LiLuZnN2 (lithium lutetium zinc nitride) (P3m1, no. 156)
functional: r²SCAN
high-frequency dielectric constant ε_∞ (r2SCAN): 6.92

δ-HgTi3 (Pm-3m, no. 221)
functional: r²SCAN
E_f: -0.11 eV atom⁻¹

CsNaPdP2 (Cmcm)
functional: r2SCAN+rVV10
density: 3.96 g/cm3
signed distance to the hull of all other phases (positive above): 68 meV atom⁻¹
cohesive energy of the solid: 3.24 eV atom⁻¹

Be2B3 (R-3m)
functional: r2SCAN+rVV10
theoretical E_g: 0.00 eV

BaPb2(AsO4)2 (R-3m)
functional: r²SCAN
volume per atom: 14.8 Å3/atom

CaNH2Br (Imma, no. 74)
functional: r²SCAN
volume per atom: 17.2 Å3/atom

La3GaO (Pm-3m)
functional: GGA-PBEsol
volume per atom: 24.1 Å3/atom

Cs3BAs2 (P21/c, no. 14)
functional: HSE
theoretical E_g: 2.30 eV
experiment: Cs3BAs2 (monoclinic): band gap 1.8 eV (single crystal)

ZrOsP (zirconium osmium phosphide) (P-62m, no. 189)
functional: r²SCAN
volume per atom: 15.3 Å3/atom

LiMgIr2 (Imm2)
functional: r²SCAN
density: 12.31 g/cm3
cohesive energy of the solid: 4.64 eV atom⁻¹
electronic DOS g(E_F): 0.63 per eV per atom

HgIn2S4 (Fd-3m)
functional: r²SCAN
remark: without LO-TO splitting
highest phonon wavenumber at q = 0 (without LO–TO splitting): 351 cm⁻¹

NaSn2Cl5 (I4/mcm)
functional: r2SCAN+rVV10
E_f: -1.41 eV atom⁻¹